DFT results

* polar orthorhombic ZrO2 (space group 29) with cation-site Sr at 6.25% and compensating O vacancies on 3.12% of the O sublattice, coherent with the (001) plane of the polar phase at -2% biaxial strain, in its own most stable orientation, one SQS supercell (Zr30Sr2O62): r2SCAN+rVV10 effective CN of Sr 6.1, average bond length of Sr 2.456 Å, effective CN of Zr 6.5, average bond length of Zr 2.136 Å, effective CN of O 3.3, average bond length of O 2.139 Å